crystal	space group	case	functional	remark	result	experiment
rhombohedral BaWF6	R-3m	constrained to the BaPbF6 lattice	AM05	doubtful: a missing or small moment may come from starting with too little spin, or none	calculated band gap 0.00 eV	-
Ti4Ni4In2SbP	I-4	-	DFT-PBEsol	-	bulk modulus 143 GPa	-
AlGeP	P3m1	-	DFT (LDA)	-	lowest optical phonon at the zone centre (negative if imaginary) 72.61 cm⁻¹	-
fluorite-type platinum dialuminide	-	strained +2.25% in shear between [001] and [110]	hybrid DFT (HSE06)	-	density of states within about 0.2 eV of the Fermi level 0.337 states/eV per atom; mean Fermi velocity 11.66 10⁵ m/s; energy relative to the unstrained cell 2.065 meV/atom; shear stress 1.518 GPa	-
AgSn2	Fm-3m	-	DFT-PBEsol	-	volume 24.8 Å³ per atom	-
cubic LiAg3TiSe4	P-43m	-	DFT (r2SCAN)	-	density 5.001 g/cm³; mean distance to the nearest neighbour 2.558 Å; lattice constant a 6.132 Å; mean distance from the Ti site to its 4 nearest neighbours 2.476 Å	-
tetragonal CsCaH2F	P4/mmm	-	optB88-vdW	-	electron effective mass 0.47 electron masses	-
hexagonal CaAuAs	P-6m2	ε_[1-100] = +3%, uniaxial	optPBE-vdW	without LO-TO splitting	highest zone-center phonon 172 cm⁻¹	-
trigonal NaLiBe2As2	P-3m1	-	AM05	-	static dielectric constant 15.7	-
stannite copper cadmium tin sulfide	I-42m	-	DFT-PBEsol	-	calculated band gap 0.00 eV	band gap 1.4 eV (tetragonal)
trigonal Ti4In2CO	P-3m1	-	HISS	-	density of states within about 0.2 eV of the Fermi level 0.305 states/eV per atom	-
RbAlC2O6	R-3	-	DFT-PBEsol	doubtful	hole mass (harmonic mean over directions) 3.898 m_e	-
hexagonal CsScTe2	P6_3/mmc	-	DFT (LDA)	-	calculated band gap 0.55 eV	-
AuIn2	I4/mcm	-	DFT (r2SCAN)	-	lowest optical phonon at the zone centre (negative if imaginary) 27.05 cm⁻¹	-
SrMgOTe	P63mc	-	hybrid DFT (HSE06)	-	calculated band gap 3.09 eV	-
A15 Mo3Sn	Pm-3n	-1.6% (110) biaxial strain	DFT (r2SCAN)	-	density 10.40 g/cm³; mean distance to the nearest neighbour 2.597 Å; shortest distance from Sn to its first shell of neighbours 2.813 Å; longest distance from Sn to its first shell of neighbours 2.868 Å; strain normal to the (110) plane 1.426 %	-